First-principles data

SnZn₂CdMg₂₈O₃₂ (I4/mmm)
functional: a learned potential, harmonic, on a structure that the potential relaxed and DFT didn't
wavenumber of the lowest-lying q = 0 optical phonon computed with an ML potential (negative for an unstable mode): 103 cm⁻¹
highest Γ-point phonon frequency without LO-TO splitting (machine-learning potential): 717 cm⁻¹
MLIP-predicted frequency of the softest cell-doubling mode (negative for an unstable mode): 85 cm⁻¹
most negative phonon frequency (MLIP, 0 if no imaginary modes): 0 cm⁻¹
MLIP maximum phonon frequency: 763 cm⁻¹
mean phonon frequency ⟨ω⟩ (MLIP): 372 cm⁻¹

AlTa₃B₈ (P6/mmm)
functional: r²SCAN
cell volume per atom: 9 Å³/atom